HSE predicts that cubic Ga4SbP3 [P-43m] has a computed energy gap of 1.1 eV.